Formula, Case, Method, Remark, "E_bind (defect–wall, positive when attractive) [eV]", Absolute value of the defect energy difference between the two domains [eV]
missing O atom at the (010) 180° domain wall of ferroelectric orthorhombic HfO2 (space group Pca2₁), "with the tetragonal pattern kept and the polar layers in register, at +1% biaxial strain across the polar axis, charge 0, defect at (0.25, 0.75, 0.25) of the non-polar parent's cell, 3-fold O site, one defect per 53 Å² of wall", r2SCAN+rVV10, not checked against measurements, 0.071, 0.001
Yb in place of Ga at the 180° domain wall on (21-30) in wurtzite GaN, "an IDB* with a kink every 2½ cells, whose step moves those kinks, charge 0, one defect per 87 Å² of wall", PBEsol on r2SCAN+rVV10 geometries, not checked against measurements, 0.113, 0.000